Computed values

amorphous In-Zn oxide (In:Zn = 1:2), O atom (neighbours Zn at 1.91 Å (which has 4 O), In at 2.09 Å (5 O), In at 2.21 Å (5 O), In at 2.46 Å (5 O); 2.91 Å from the defect) at an O vacancy holding one H (charge +1; as H on metal; the missing O was bonded to 3 In and 2 Zn; nearest metals Zn at 1.9 Å, In at 2.1 Å, In at 2.5 Å, In at 2.7 Å and Zn at 2.7 Å) by LAK on r2SCAN geometries (remark: such values missed their lab check; a learned potential made the glass) → C_Q (e²qQ/h) of ¹⁷O -3.63 MHz, quadrupolar asymmetry 0.84
amorphous In-Zn oxide (In:Zn = 2:1), O atom (bonded to 3 In; 2.69 Å from the defect) at an O vacancy (charge +2; the missing O was bonded to 2 In and 2 Zn; nearest metals Zn at 2.1 Å, In at 2.4 Å, Zn at 2.5 Å, In at 2.7 Å and In at 3.2 Å) by HSE06 on r2SCAN geometries (remark: such values missed their lab check; a learned potential made the glass) → C_Q (e²qQ/h) of ¹⁷O 5.46 MHz
amorphous In-Ga oxide (In:Ga = 1:2), O atom (bonded to 2 Ga at 1.83 Å), defect-free, quenched sample 7 by r2SCAN with semicore states (remark: such values missed their lab check; a learned potential made the glass) → C_Q (e²qQ/h) of ¹⁷O 4.79 MHz
indium gallium oxide (amorphous, 3 In per 1 Ga), O atom (bonded to 4 In; 2.87 Å from the defect) at interstitial H (charge -1; as H on metal; nearest metals In at 1.7 Å, In at 2.1 Å, In at 2.9 Å, Ga at 3.0 Å and In at 3.6 Å) by LAK on r2SCAN geometries (remark: such values missed their lab check; a learned potential made the glass; usually not the lowest form at this charge; includes a lasting rearrangement of the glass; the sign means little, as η is near 1) → C_Q (e²qQ/h) of ¹⁷O -1.62 MHz
amorphous phase of In-Ga-Zn-O with 10:1:1 cation stoichiometry, O atom (bonded to 4 In; 3.32 Å from the defect) at interstitial H (charge +1; as a hydroxyl; nearest metals Zn at 2.5 Å, In at 2.8 Å, In at 2.9 Å, In at 3.0 Å and In at 3.0 Å) by LAK on r2SCAN geometries (remark: such values missed their lab check; a learned potential made the glass; the structure isn't a minimum in HSE06; includes a lasting rearrangement of the glass) → C_Q (e²qQ/h) of ¹⁷O 1.34 MHz
indium zinc oxide (amorphous, 1 In per 1 Zn), O atom (bonded to 3 In at 2.09 to 2.17 Å), quenched sample no. 5, free of defects by r2SCAN with semicore states (remark: such values missed their lab check; a learned potential made the glass) → C_Q (e²qQ/h) of ¹⁷O -3.67 MHz
amorphous In-Ga-Zn oxide (In:Ga:Zn = 2:1:3), O atom (bonded to 2 In and 2 Zn; 3.80 Å from the defect) at an O vacancy (charge +2; the missing O was bonded to 3 In and 1 Zn; nearest metals In at 2.1 Å, In at 2.4 Å, In at 2.7 Å, Zn at 2.8 Å and Zn at 3.4 Å) by HSE06 on r2SCAN geometries (remark: such values missed their lab check; a learned potential made the glass; includes a lasting rearrangement of the glass) → C_Q (e²qQ/h) of ¹⁷O -2.76 MHz
gallium zinc oxide (amorphous, 2 Ga per 1 Zn), O atom (bonded to 2 Ga and 1 Zn at 1.81 to 1.94 Å), quenched sample no. 5, free of defects by r2SCAN with semicore states (remark: such values missed their lab check; a learned potential made the glass) → C_Q (e²qQ/h) of ¹⁷O 5.02 MHz
amorphous phase of In-Ga-Zn-O with 4:2:3 cation stoichiometry, O atom (bonded to 3 In; 2.94 Å from the defect) at an O vacancy holding one H (charge -1; as H on metal; the missing O was bonded to 2 In and 1 Ga; nearest metals In at 1.8 Å, In at 1.8 Å, Ga at 2.1 Å, In at 3.1 Å and Ga at 3.2 Å) by LAK on r2SCAN geometries (remark: such values missed their lab check; a learned potential made the glass; it may ionize in a larger cell; metals trap two of the electrons, and in HSE06 such forms are almost never as stable as charge +1) → C_Q (e²qQ/h) of ¹⁷O 4.68 MHz
amorphous In-Ga oxide (In:Ga = 1:1), O atom (bonded to 2 In and 2 Ga; 3.25 Å from the defect) at interstitial H (charge +1; as a hydroxyl; nearest metals Ga at 2.3 Å, Ga at 2.5 Å, In at 2.7 Å, In at 2.8 Å and Ga at 3.3 Å) by HSE06 on r2SCAN geometries (remark: such values missed their lab check; a learned potential made the glass; includes a lasting rearrangement of the glass) → C_Q (e²qQ/h) of ¹⁷O 2.51 MHz
amorphous Ga-Zn oxide (Ga:Zn = 1:2), O atom (bonded to 3 Ga at 1.84 to 2.03 Å), defect-free, quenched sample 4 by r2SCAN with semicore states (remark: such values missed their lab check; a learned potential made the glass) → C_Q (e²qQ/h) of ¹⁷O 4.88 MHz
gallium zinc oxide (amorphous, 5 Ga per 1 Zn), O atom (bonded to 3 Ga; 3.02 Å from the defect) (the lower in coupling of 2 such) at an O vacancy with one H 2.0 Å away (charge -1; as H on metal; the missing O was bonded to 3 Ga; the metals nearest to the vacant site are Ga at 1.2 Å, Ga at 1.5 Å, Ga at 2.9 Å, Ga at 3.3 Å and Ga at 3.5 Å) by r2SCAN meta-GGA (remark: such values missed their lab check; a learned potential made the glass; metals trap two of the electrons; includes a lasting rearrangement of the glass) → C_Q (e²qQ/h) of ¹⁷O 5.49 MHz, quadrupolar asymmetry 0.42
indium gallium oxide (amorphous, 1 In per 5 Ga), O atom (bonded to 3 Ga at 1.84 to 2.14 Å), quenched sample no. 3, free of defects by LAK on r2SCAN geometries (remark: such values missed their lab check; a learned potential made the glass; the sign means little, as η is near 1) → C_Q (e²qQ/h) of ¹⁷O -3.36 MHz
am-Ga₂O₃, O atom (bonded to 3 Ga; 2.23 Å from the defect) at an O vacancy with one H 2.3 Å away (charge -1; as H on metal; the missing O was bonded to 3 Ga; the metals nearest to the vacant site are Ga at 1.0 Å, Ga at 1.7 Å, Ga at 3.0 Å, Ga at 3.5 Å and Ga at 3.6 Å) by LAK on r2SCAN geometries (remark: such values missed their lab check; a learned potential made the glass; metals trap two of the electrons; includes a lasting rearrangement of the glass; the sign means little, as η is near 1) → C_Q (e²qQ/h) of ¹⁷O -3.60 MHz
indium zinc oxide (amorphous, 1 In per 3 Zn), O atom (bonded to 1 In and 3 Zn; 3.49 Å from the defect) at an O vacancy holding one H (charge -1; as H on metal; the missing O was bonded to 1 In and 3 Zn; nearest metals Zn at 1.5 Å, Zn at 1.9 Å, In at 2.2 Å, Zn at 2.7 Å and Zn at 2.9 Å) by HSE06 on r2SCAN geometries (remark: such values missed their lab check; a learned potential made the glass; it may ionize in a larger cell; metals trap two of the electrons, and in HSE06 such forms are almost never as stable as charge +1) → C_Q (e²qQ/h) of ¹⁷O 1.09 MHz
amorphous In-Ga-Zn oxide (In:Ga:Zn = 1:1:2), O atom (bonded to 1 In, 1 Ga and 1 Zn; 3.48 Å from the defect) at an O vacancy holding one H (charge -1; as H on metal; the missing O was bonded to 2 Ga and 1 Zn; nearest metals Ga at 1.5 Å, Ga at 1.7 Å, Zn at 2.1 Å, Zn at 3.2 Å and Zn at 3.4 Å) by LAK on r2SCAN geometries (remark: such values missed their lab check; a learned potential made the glass; metals trap two of the electrons, and in HSE06 such forms are almost never as stable as charge +1) → C_Q (e²qQ/h) of ¹⁷O 4.11 MHz
amorphous In-Zn oxide (In:Zn = 1:5), O atom (bonded to 2 In and 3 Zn at 2.04 to 2.52 Å), defect-free, quenched sample 5 by LAK on r2SCAN geometries (remark: such values missed their lab check; a learned potential made the glass) → C_Q (e²qQ/h) of ¹⁷O -0.97 MHz
indium gallium oxide (amorphous, 2 In per 1 Ga), O atom (bonded to 3 In and 1 Ga at 1.82 to 2.47 Å), quenched sample no. 7, free of defects by LAK on r2SCAN geometries (remark: such values missed their lab check; a learned potential made the glass) → C_Q (e²qQ/h) of ¹⁷O -3.32 MHz
amorphous Ga-Zn oxide (Ga:Zn = 1:1), O atom (bonded to 2 Ga and 1 Zn at 1.82 to 1.92 Å), defect-free, quenched sample 3 by r2SCAN with semicore states (remark: such values missed their lab check; a learned potential made the glass) → C_Q (e²qQ/h) of ¹⁷O 5.54 MHz
gallium zinc oxide (amorphous, 1 Ga per 5 Zn), O atom (bonded to 1 Ga and 3 Zn; 2.81 Å from the defect) at an O vacancy holding one H (charge +1; as H on metal; the missing O was bonded to 1 Ga and 2 Zn; nearest metals Ga at 1.8 Å, Zn at 1.9 Å, Zn at 2.4 Å, Zn at 3.3 Å and Zn at 3.6 Å) by HSE06 on r2SCAN geometries (remark: such values missed their lab check; a learned potential made the glass) → C_Q (e²qQ/h) of ¹⁷O 2.80 MHz
amorphous phase of In-Ga-Zn-O with 4:1:1 cation stoichiometry, O atom (bonded to 3 In and 1 Zn; 3.58 Å from the defect) at interstitial H (charge +1; as a hydroxyl; nearest metals In at 2.5 Å, In at 2.6 Å, In at 2.6 Å, In at 2.7 Å and Ga at 2.8 Å) by r2SCAN meta-GGA (remark: such values missed their lab check; a learned potential made the glass) → C_Q (e²qQ/h) of ¹⁷O -1.83 MHz, quadrupolar asymmetry 0.29
amorphous phase of In-Ga-Zn-O with 1:2:1 cation stoichiometry, O atom (bonded to 2 Ga and 1 Zn at 1.86 to 1.98 Å), quenched sample no. 7, free of defects by LAK on r2SCAN geometries (remark: such values missed their lab check; a learned potential made the glass) → C_Q (e²qQ/h) of ¹⁷O 4.96 MHz
amorphous phase of In-Ga-Zn-O with 1:3:6 cation stoichiometry, O atom (bonded to 1 Ga and 2 Zn; 3.37 Å from the defect) at interstitial H (charge -1; as a hydroxyl; nearest metals Ga at 2.5 Å, Zn at 2.5 Å, In at 3.0 Å, In at 3.0 Å and Ga at 3.0 Å) by r2SCAN meta-GGA (remark: such values missed their lab check; a learned potential made the glass; it may ionize in a larger cell; metals trap two of the electrons, and in HSE06 such forms are almost never as stable as charge +1) → C_Q (e²qQ/h) of ¹⁷O 4.44 MHz, quadrupolar asymmetry 0.18
amorphous phase of In-Ga-Zn-O with 3:1:1 cation stoichiometry, O atom (bonded to 1 Ga and 2 Zn; 3.12 Å from the defect) at an O vacancy (charge 0; the missing O was bonded to 2 In and 2 Zn; nearest metals Zn at 1.6 Å, Zn at 1.8 Å, In at 1.8 Å, In at 2.5 Å and Zn at 3.7 Å) by r2SCAN meta-GGA (remark: such values missed their lab check; a learned potential made the glass) → C_Q (e²qQ/h) of ¹⁷O 5.19 MHz, quadrupolar asymmetry 0.62